First-principles data

[LDA] SnPbSTe (R3m), (11-20) surface, 4.4 Å film: EA = 3.82 eV
[LDA] β-trigermanium tetranitride, (0001) surface, 7.8 Å slab: EA = 5.53 eV
[r²SCAN] Na6PbO5 (I4mm), (100) surface, 11.7 Å film: EA = 3.46 eV
[revPBE] wurtzite AlAs (P63mc), (10-10) surface, 6.9 Å film: EA = 3.58 eV; vs experimental value: AlAs (F-43m): electron affinity 3.5 eV (300 K)
[PBEsol+D3(BJ)] trigonal CdHgSeTe (#156), (11-20) surface, 4.5 Å slab: EA = 3.43 eV
[r²SCAN] trigonal SnO2 (tin(IV) oxide) (#154), (0001) surface, 12.5 Å slab: EA = 5.48 eV; vs experimental value: SnO2 (P42/mnm): electron affinity 4.5 eV
[WC] rhombohedral Pb2STe (#166), (11-20) surface, 8.7 Å slab: EA = 3.62 eV
[PBE0@PBE] ilmenite-type MgGeO3 (R-3), (10-11) surface, 8.2 Å film: EA = 2.85 eV